First-principles data

ZnTe in F-43m, Cd on Zn's site at the intrinsic stacking fault on (111), charge 0 / DFT (r2SCAN) (remark: not checked against measurements) / segregation energy (on the site nearest the fault plane, negative if bound) -0.023 eV / change in the fault energy per 1% of sites (estimated for a dilute random solution) -0.2 mJ/m²
baddeleyite-type HfO2, P_{O} center, O site in a shell of 4 Hf, mean radius 2.20 Å, charge states +4 and +3 with net moments of 1 μB and 0 μB respectively / DFT (r2SCAN) (remark: it has rearranged away from the named sites; one charge is never the lowest (negative U); such values missed their lab check) / relaxation energy (charge +4, from the geometry of charge +3) 0.87 eV / Huang Rhys factor (charge +4, from the geometry of charge +3) 23 / effective phonon energy (charge +4, along the +4/+3 configuration coordinate) 30 meV / relaxation energy (charge +3, from the geometry of charge +4) 0.90 eV / Huang Rhys factor (charge +3, from the geometry of charge +4) 24 / effective phonon energy (charge +3, along the +4/+3 configuration coordinate) 30 meV
(0001)-oriented 4H-SiC whose topmost Si atoms each carry one OH, reaction O-H* + MoF6 → O-MoF5* + HF, 0.98 nm² supercell / rev-vdW-DF2//r²SCAN+rVV10 (remark: r2SCAN+rVV10 missed its lab check on barriers; a higher saddle may lie on the way; on the hexagonally stacked one of this polytype's two terraces) / transition-state energy (relative to the separated reactants) 0.14 eV
rhombohedral AlF3, N_{F} center / r²SCAN with HSE06 band edges (remark: an unsure finite-size correction; the host's gap may be too narrow) / transition level above valence band (-1/-2) 9.58 eV / transition level below conduction band (-1/-2) 0.94 eV
low-density amorphous structure of InGaZnO4 at 4.75 grams per cubic centimetre, Ga atom (bonded to 4 O at 1.83 to 1.89 Å), quenched, defect-free, sample ID 2 / r²SCAN with semicore states (remark: such values missed their lab check; a learned potential made the glass; the sign means little, as η is near 1) / quadrupole coupling C_Q of ⁷¹Ga 17.2 MHz
MoPt2 in Immm, (100) top surface, current in that plane and perpendicular to [010], single crystal with fully diffuse surfaces / PBEsol + a Boltzmann size-effect model (remark: not checked against measurements; its bulk resistivity comes from a calculation that missed its lab check; the lattice has imaginary phonons at 295 K in one or more functionals) / square-wire resistivity at 295 K (5 nm wide) 61.2 μΩ cm / square-wire resistivity at 295 K (10 nm wide) 42.5 μΩ cm / square-wire resistivity at 295 K (20 nm wide) 33.3 μΩ cm
clean rutile SnO2(110), surface Sn atom (bonded to 5 O, and to Cl of the adsorbate; 1.3 Å below the adsorbate-free surface's top heavy atom; one of 2 alike) beside the adsorbed product of the step MoO2Cl2 → MoO2Cl* + Cl*, adsorption density 0.78 nm⁻² / r²SCAN on r²SCAN+rVV10 geometries (remark: the product may have lower forms) / Bader charge of Sn (ground state) 2.47 e / Bader charge of Sn (with the core hole, counting its charge) 2.74 e / range of the initial-state Sn 3d5/2 shifts over the like atoms (highest less lowest) 0.28 eV
monoclinic ZrO2, nearest-neighbor N_{O}–V_{O} pair, lowest-energy configuration for each charge state / hybrid DFT (HSE06) (remark: not checked against measurements) / transition level above valence band (+1/0) 4.01 eV / pressure coefficient of the transition level's height above the valence band (+1/0) -4 meV/GPa / pressure coefficient of the transition level's depth below the conduction band (+1/0) 1 meV/GPa
reaction LaI2(OH)(g) + e⁻ → LaI2⁺(g) + OH⁻(g) + e⁻ / CCSD(T)//ωB97X-D3(BJ) (remark: not checked against measurements) / thermochemical threshold energy at 0 K 9.75 eV
OH-terminated α-Al2O3(1-102) with 4.1 terminal OH nm⁻² and 4.1 bridging OH nm⁻², band of the bend of OH bonded to three Al (the higher in wavenumber of 2 such; 5 modes per cell), cell area 1.2 nm² / DFT (PBEsol) (remark: not checked against measurements; rough, from few k-points) / infrared intensity (per cell, summed over both in-plane directions) 2500 km/mol
F on O's site in amorphous In-Zn oxide (In:Zn = 1:3), at an O site originally bonded to In at 2.08 Å, In at 2.11 Å, Zn at 2.15 Å, In at 2.35 Å / HSE06 (relaxed in HSE06) (remark: a learned potential made the glass; not checked against measurements; one site in one model) / transition level below conduction band (+1/-1) -1.74 eV
beta-Ga2O3 in C2/m, diffusion of interstitial Cl, path: the lowest for long-range travel along one line, charge +1 / DFT (PBEsol) (remark: a rival form or path lies close; not checked against measurements) / migration volume (positive if pressure raises the barrier) -2.3 Å³ / slope of the migration barrier with tensile biaxial strain in the (001) plane 15 meV/% / slope of the migration barrier with tensile strain under uniaxial stress along [100] -63 meV/%
surface reaction NCCN_ads → CCN_ads + N_ads on single-crystal Ir(211) / rev-vdW-DF2 / C-N distance in the transition state (breaking bond) 2.01 Å / magnitude of the transition state's imaginary frequency (rigid slab) 367 cm-1 / net Bader charge on the adsorbate in the transition state -1.03 e / zero-point correction to the forward barrier -0.05 eV
the reaction Ti(CH2)(CH3)* → Ti(CH3)* + CH2* on Si-terminated TiSi(210) (axes b < c < a) / harmonic transition-state theory on optB88-vdW//rev-vdW-DF2 (remark: the same calculation in rev-vdW-DF2 missed its lab check on barriers) / log10 of the forward rate constant in s⁻¹ (200 °C) 4.8 / log10 of the forward rate constant in s⁻¹ (300 °C) 6.3 / log10 of the forward rate constant in s⁻¹ (400 °C) 7.3 / log10 of the backward rate constant in s⁻¹ (300 °C, per site at unit coverages) 10.0
alpha-PtZr, relaxed using the r2SCAN functional, a the shortest axis and b the longest / r²SCAN with spin–orbit coupling + Boltzmann transport with a constant mean free path (remark: the same calculation in r2SCAN missed its lab check; the lattice has imaginary phonons at 295 K in one or more functionals) / ordinary weak-field Hall coefficient at 295 K (negative if electron-like) (field along a) -3.54 ×10⁻¹⁰ m³/C / ordinary weak-field Hall coefficient at 295 K (negative if electron-like) (field along b) -2.15 ×10⁻¹⁰ m³/C / ordinary weak-field Hall coefficient at 295 K (negative if electron-like) (field along c) -0.797 ×10⁻¹⁰ m³/C / ordinary weak-field Hall coefficient at 295 K (negative if electron-like) (averaged over directions) -2.16 ×10⁻¹⁰ m³/C
H interstitial near the Si(001) interface with Si4O5N2, 5.5 Å on the Si side of interface 1, coordinated by 2 Si at charge +1 and by 1 Si at charge -1 / hybrid DFT (HSE06) (remark: one site in one model; its depth differs with its charge; this method missed its lab check; includes rebonding) / mass-weighted displacement ΔQ between the charge states (+1/-1) 4.7 amu^½ Å
the transition state of the gas-phase ligand exchange NbH3Cp2 + SiH3N(CH3)2 → NbH2(N(CH3)2)Cp2 + SiH4, singlet path / ωB97X-D3(BJ) / Si-H distance (forming bond) 1.53 Å / Si-H Mayer bond order (forming bond) 0.71
product complex of the gas-phase silylation Ir(MeCp)(chd) + SiH4 → Ir(SiH3)(chd) + MeCpH, singlet; MeCpH: 1-methylcyclopentadiene, chd: 1,3-cyclohexadiene / PBE0-D3(BJ)//ωB97X-D3(BJ) (remark: not checked against measurements) / enthalpy at 298 K relative to the separated reactants -34.2 kJ/mol
Au4Ca3 in R-3, r2SCAN-relaxed structure / DFT (PBEsol) / product ρλ of resistivity and mean free path (constant mean free path, along a) 23.8 ×10⁻¹⁶ Ω m² / product ρλ of resistivity and mean free path (constant mean free path, along c) 19.9 ×10⁻¹⁶ Ω m² / product ρλ of resistivity and mean free path (constant mean free path, from the conductivity's mean over directions) 22.3 ×10⁻¹⁶ Ω m²
dissociation of adsorbed TiI4 into adsorbed TiI3 and adsorbed I on the Si-terminated (021) surface of C49-TiSi2 (indexed with a < c < b) / RPBE//rev-vdW-DF2 (remark: this method puts whole depositions too far uphill; the surface itself rearranges) / reaction energy (each species adsorbed separately) -0.58 eV
monoclinic (P21/c) HfO2 with Si on 6.25% of the cation sites, with the dopants filling adjacent cation planes in turn, normal to the polar phase's c axis, stress-free, Hf30Si2O64 cell / DFT (LDA) (remark: not checked against measurements) / mean optical permittivity 4.91
gaseous SiCl3(OAc), name: (acetato)trichlorosilane / ωB97X-D3(BJ) / Hirshfeld charge on the Si atom 0.41 e / Hirshfeld charge on each Cl atom -0.08 e / Hirshfeld charge on the acetato ligand -0.16 e
the gas-phase ion-pair formation e⁻ + SnH2(NMe2) → SnH2⁺ (as loosely held pieces) + NMe2⁻ + e⁻ / ωB97M-V//ωB97X-D3(BJ) (remark: not checked against measurements) / thermochemical threshold energy at 0 K 8.80 eV
β-ZrF4(-111) slab, reaction Zr* + 4 F* + 3 HBr(g) → Zr vacancy + ZrFBr3(g) + 3 HF(g) at a top Zr atom (originally bonded to 6 F), 1.80 nm² surface cell / r²SCAN+rVV10 (remark: this method missed its lab check on which materials etch) / overall reaction energy per atom removed 3.27 eV